Calculations on the reaction O-H* + SiH3Me → O-SiH2Me* + H2 (SiH3Me = methylsilane) on a-SiO₂ slab with 4.1 surface OH per nm² (A = 1.45 nm², P = 10 Pa) with transition-state theory on optB88-vdW//r2SCAN+rVV10 (remark: not checked against measurements; one patch of a glass that a learned potential made; the slab has a lower form) yield a log10[k_des(product) (s⁻¹)] at 250 °C of 12.0. With transition-state theory on r2SCAN+rVV10, we obtain for the reaction N-H* + Ru(EtCp)2 → N-Ru(EtCp)* + EtCpH (Ru(EtCp)2 = bis(ethylcyclopentadienyl)ruthenium) at a full inhibitor layer of acetylacetone (enol) (bound by Hacac + NH2* → C5H7O2* + NH3; 3.4 per nm²), less one molecule per cell, on amorphous Si3N4 with 4.3 NH2 and 4.3 NH per nm² (1.16 nm² cell, gas at 10 Pa) (remark: not checked against measurements; its edge-sharing tetrahedra may be unusually reactive; one patch of a glass that a learned potential made; the slab has a lower form; with estimated vibrations) a log10[k_des(product) (s⁻¹)] at 250 °C of 12.5 and a log10 of the reactive uptake coefficient at 250 °C of -29.6.